formula & system & functional & remark & quadrupolar coupling C_Q(²H) [MHz] & asymmetry parameter of the nuclear quadrupole interaction \\
\hline
non-crystalline InGaZnO4 formed by cooling at 270 kelvin per picosecond & H atom (neighbours Ga at 1.56 Å (which has 3 O); nearest O at 2.60 and 2.62 Å) at interstitial H (charge -1; as H on metal; nearest metals Ga at 1.6 Å, Zn at 2.5 Å, Zn at 2.8 Å, Ga at 3.1 Å and Ga at 3.2 Å) & LAK on r2SCAN geometries & such values missed their lab check, which had only other elements; a learned potential made the glass; usually not the lowest form at this charge & 0.080 & 0.02 \\
amorphous phase of In-Ga-Zn-O with 1:3:6 cation stoichiometry & H atom (neighbours Ga at 1.56 Å (which has 3 O); nearest O at 2.71 and 2.74 Å) at an O vacancy holding one H (charge -1; as H on metal; the missing O was bonded to 1 Ga and 3 Zn; nearest metals Ga at 1.7 Å, Zn at 2.0 Å, Zn at 2.7 Å, Zn at 3.1 Å and Zn at 3.2 Å) & DFT-r2SCAN & such values missed their lab check, which had only other elements; a learned potential made the glass; it may ionize in a larger cell; metals trap two of the electrons, and in HSE06 such forms are almost never as stable as charge +1 & 0.072 & 0.07 \\